First-principles data

At the DFT (r2SCAN) level, the (110) face of chalcopyrite CuGaTe2 (I-42d, no. 122) (t_film = 6.4 Å) shows an electron affinity of 4.69 eV.
At the hybrid DFT (HSE06) level, the (010) face of Cs2BaI4 (C2/m, no. 12) (t_film = 10.2 Å) shows an electron affinity of 1.93 eV.
According to DFT (r2SCAN), the (10-11) face of InGeBr3 (R-3, no. 148) (t_film = 12.2 Å) has an electron affinity of 3.37 eV.
According to BEEF-vdW, a sheet of Sn3ZnO4 (Amm2) (2 layers) (remark: doubtful) has an electron affinity of 3.12 eV.
At the HISS level, the (010) surface of BaCaCdAs2 (Cmc21) (8.8 Å film) shows an electron affinity of 1.58 eV.
At the HISS level, the (11-20) face of KCuTe (P-6m2, no. 187) (t_film = 19.7 Å) shows an electron affinity of 2.26 eV.
At the DFT (PBEsol) level, the (11-20) face of SrZn2P2 (P-3m1, no. 164) (t_film = 4.0 Å) shows an electron affinity of 2.64 eV.
According to LAK, the (11-20) face of K2CuCoH6 (P-3m1, no. 164) (t_film = 11.1 Å) has an electron affinity of 1.83 eV.
Measurements on GaSe (phase not stated) find an electron affinity of 3.35 eV. According to HSE06+D3, a 2D form of gamma′-GaSe (R-3m, no. 166) (3-layer-thick film) has an electron affinity of 3.69 eV.
According to HISS, the (10-11) face of Li4BaAs2 (R-3m, no. 166) (t_film = 11.4 Å) has an electron affinity of 1.63 eV.
According to DFT (r2SCAN), the (100) face of SrSnS2 (Pmn2_1, no. 31) (t_film = 8.3 Å) has an electron affinity of 3.02 eV.
According to optPBE-vdW, a neutral Te monovacancy (VTe) (next to 3 Pb) in a sheet of PbZnTe2 (supercell of 36 atoms) (remark: doubtful) has an electron affinity of 4.62 eV.
At the DFT (r2SCAN) level, a 2D form of GeP shows an electron affinity of 4.41 eV.
According to DFT (r2SCAN), the (11-20) face of PbMn2Cl6 (P-31m, no. 162) (t_film = 9.7 Å) has an electron affinity of 3.69 eV.
At the DFT (r2SCAN) level, the (100) face of MgSnO2 (Ama2, no. 40) (t_film = 14.5 Å) shows an electron affinity of 2.29 eV.
At the SCAN level, a neutral Mo-on-Te antisite (MoTe) (next to 1 Mo and 2 W) in a sheet of W2MoS4Te2 (supercell of 27 atoms) (remark: doubtful) shows an electron affinity of 3.52 eV.
According to hybrid DFT (HSE06), the (001) face of CuMoO4-III (t_film = 11.6 Å) (remark: not the ground state) has an electron affinity of 5.29 eV.
At the PBEsol+D3(BJ) level, the (100) face of BaAl2S4 (I422, no. 97) (t_film = 15.3 Å) shows an electron affinity of 2.75 eV.
At the DFT (r2SCAN) level, the (11-20) face of BaHfAs2 (R-3m, no. 166) (t_film = 8.0 Å) shows an electron affinity of 2.94 eV.
According to hybrid DFT (HSE06), the (100) face of Zn5Se2Te3 (Imm2, no. 44) (t_film = 4.2 Å) has an electron affinity of 2.83 eV.
At the HSE06+D3 level, a 2D form of AlPSiS (P3m1, no. 156) (3-layer-thick film) (remark: doubtful) shows an electron affinity of 6.07 eV.
At the DFT (PBEsol) level, the (100) face of LiSrBi (P4/nmm, no. 129) (t_film = 4.8 Å) shows an electron affinity of 2.59 eV.
According to HSEsol, the (100) face of MgHg2Te3 (Imm2, no. 44) (t_film = 9.2 Å) has an electron affinity of 3.94 eV.
At the DFT-LDA level, a 2D form of TeSe2 shows an electron affinity of 3.79 eV.